First-principles data

With TPSS, we obtain for rhombohedral Ag3CuSe2 (space group R-3m) (remark: doubtful: it includes the strain energy of another functional's geometry) a total-energy difference E − E_R32 of 146.3 meV per atom.